Calculated properties

## tantalum(III) nitride (P-62m, #189), Bi in solid solution, rich limits set by the pure elements or spontaneous vacancies, ignoring other compounds
RPBE on r²SCAN geometries results
remark: the same calculation in r2SCAN missed its lab check; may not be converged with the cell's size; this route is in doubt
Q (V_Ta mechanism, equilibrium, Ta-rich, from the most stable site): 6.69 eV
equilibrium activation energy for diffusion by the Ta vacancy mechanism, relative to its most stable site (N-rich limit): 4.73 eV